Computed values

Within transition-state theory on RPBE//r²SCAN+rVV10, the reaction Te(C2H5)2(g) → TeC2H5* + C2H5* (dissociative adsorption; TeC2H5 goes to the In atom and C2H5 to the As atom) at two bonded surface atoms (bare In and bare As) on clean (110)-oriented InAs surface (1.57 nm² cell) (remark: r2SCAN+rVV10 missed its lab check on barriers) is found to have a log10 k (s⁻¹) for barrier crossing from the adsorbed state, 400 °C of 2.2.